Computed values

Mo(110)/w-Al₀.₆₇Sc₀.₃₃N(0001)/Mo(110) capacitor in short circuit, 8 cation planes thick, ordered alloy with zigzag chains of the rarer cation, bcc Mo strained to fit the film, abrupt single-domain model, with 1/3 N added for each outermost cation at its top interface, polarized toward the top interface, at the interface that the polarization points away from by r²SCAN+rVV10 (remark: not checked against measurements) -> d_int (last cation plane of the film to first plane of the electrode) 2.55 Å, corrugation of the electrode plane nearest the film 0.27 Å, net charge of the nearer electrode half by Bader partitioning, normalised to interface area 3.42 e/nm², average net Bader charge of the outermost N in the film -2.01 e, z(outermost N) − z(outermost cations) in the film (z pointing outward) 0.86 Å
Mo(111)/w-Al₀.₈₆B₀.₁₄N(0001)/Mo(111) capacitor in short circuit, 8 cation planes thick, ordered alloy with zigzag chains of the rarer cation, bcc Mo strained to fit the film, abrupt single-domain model, at the interface that the polarization points toward by r²SCAN+rVV10 (remark: not checked against measurements; the film reconstructed here) -> d_int (last cation plane of the film to first plane of the electrode) 2.02 Å, corrugation of the electrode plane nearest the film 0.26 Å, net charge of the nearer electrode half by Bader partitioning, normalised to interface area -2.65 e/nm², average net Bader charge of the outermost N in the film -2.34 e, z(outermost N) − z(outermost cations) in the film (z pointing outward) -0.13 Å
Nb(111)/w-AlN(0001)/Nb(111) capacitor in short circuit, 8 cation planes thick, bcc Nb strained to fit the film, abrupt single-domain model, at the interface that the polarization points away from by r²SCAN+rVV10 (remark: not checked against measurements; an electrode reconstructed) -> d_int (last cation plane of the film to first plane of the electrode) 2.39 Å, corrugation of the electrode plane nearest the film 0.27 Å, net charge of the nearer electrode half by Bader partitioning, normalised to interface area 4.87 e/nm², average net Bader charge of the outermost N in the film -2.23 e, z(outermost N) − z(outermost cations) in the film (z pointing outward) 0.67 Å
a shorted capacitor of tetragonal (P4mm) PbTiO3 (001) on SrO-ended SrRuO3(001) and under Ag(001), 17 cation planes thick, ending in TiO2, cubic perovskite SrRuO3 and fcc Ag strained to fit the film, abrupt single-domain model, polarized away from the top interface, reached by spontaneous reversal from the opposite polarity, at the interface that the polarization points away from by r²SCAN+rVV10 (remark: not checked against measurements; the top electrode is strained by up to 5.0%) -> d_int (last cation plane of the film to first plane of the electrode) 2.57 Å, corrugation of the electrode plane nearest the film 0.00 Å, net charge of the nearer electrode half by Bader partitioning, normalised to interface area 2.16 e/nm², average net Bader charge of the outermost O in the film -1.19 e, z(outermost O) − z(outermost cations) in the film (z pointing outward) 0.31 Å
short-circuited IrO₂(100)/Hf₀.₅Zr₀.₅O₂(001)/IrO₂(100) capacitor with a polar Pca2_1 film and O-terminated electrodes, 6 cation planes thick, ordered alloy, rutile IrO2 strained to fit the film, abrupt single-domain model, polarization counted from cubic fluorite, polarity named as it started, at the interface that the polarization points toward by r²SCAN+rVV10 (remark: not checked against measurements; the film distorted out of its phase; the film reconstructed here) -> d_int (last cation plane of the film to first plane of the electrode) 1.62 Å, corrugation of the electrode plane nearest the film 0.51 Å, net charge of the nearer electrode half by Bader partitioning, normalised to interface area -1.64 e/nm², average net Bader charge of the outermost O in the film -1.13 e, z(outermost O) − z(outermost cations) in the film (z pointing outward) 1.29 Å
zero-bias MIM junction of FE HfO₂(111) (Pca2_1) with Ru(0001) on both sides, 6 cation planes thick, hcp Ru strained to fit the film, abrupt single-domain model, polarization counted from cubic fluorite, with 1/2 O removed for each outermost cation at its top interface, polarized away from the top interface, at the interface that the polarization points toward by r²SCAN+rVV10 (remark: not checked against measurements) -> d_int (last cation plane of the film to first plane of the electrode) 2.79 Å, corrugation of the electrode plane nearest the film 0.16 Å, net charge of the nearer electrode half by Bader partitioning, normalised to interface area -0.86 e/nm², average net Bader charge of the outermost O in the film -1.27 e, z(outermost O) − z(outermost cations) in the film (z pointing outward) 0.78 Å
short-circuited WN(0001)/ZnO(0001)/WN(0001) capacitor with a wurtzite film and N-terminated electrodes, 8 cation planes thick, NiAs-type WN strained to fit the film, abrupt single-domain model, at the interface that the polarization points away from by r²SCAN+rVV10 (remark: not checked against measurements; an electrode reconstructed) -> d_int (last cation plane of the film to first plane of the electrode) 2.95 Å, corrugation of the electrode plane nearest the film 0.32 Å, net charge of the nearer electrode half by Bader partitioning, normalised to interface area 2.29 e/nm², average net Bader charge of the outermost O in the film -1.21 e, z(outermost O) − z(outermost cations) in the film (z pointing outward) 0.51 Å
MFM capacitor of tetragonal (P4mm) KNbO₃ (001) with its Ni-terminated NiAl(001) top and bottom electrodes shorted, 16 cation planes thick, ending in NbO2 below and KO above, CsCl-type NiAl strained to fit the film, abrupt single-domain model, polarized toward the top interface, at the interface that the polarization points away from by r²SCAN+rVV10 (remark: not checked against measurements) -> d_int (last cation plane of the film to first plane of the electrode) 2.03 Å, corrugation of the electrode plane nearest the film 0.00 Å, net charge of the nearer electrode half by Bader partitioning, normalised to interface area 1.12 e/nm², average net Bader charge of the outermost O in the film -1.20 e, z(outermost O) − z(outermost cations) in the film (z pointing outward) 0.11 Å
short-circuited Hf(0001)/wurtzite Zn₀.₆₇Mg₀.₃₃O(0001)/Hf(0001) capacitor, 8 cation planes thick, ordered alloy with zigzag chains of the rarer cation, hcp Hf strained to fit the film, single domain, at the interface that the polarization points away from by r²SCAN+rVV10 (remark: not checked against measurements; an interface reacted) -> d_int (last cation plane of the film to first plane of the electrode) 2.27 Å, corrugation of the electrode plane nearest the film 0.01 Å, net charge of the nearer electrode half by Bader partitioning, normalised to interface area 16.90 e/nm², average net Bader charge of the outermost O in the film -1.48 e, z(outermost O) − z(outermost cations) in the film (z pointing outward) 3.62 Å